DFT results

formula	system	theory	remark	E_seg at the most stable segregation site, relative to a substitutional site in bulk TiSi2 (negative if bound) [eV]
Mn substituting for Ti at the (011) twin boundary in C54 TiSi2	one solute atom per 1.13 nm², with a the shortest axis and c the longest	DFT (r2SCAN)	not checked against measurements	0.03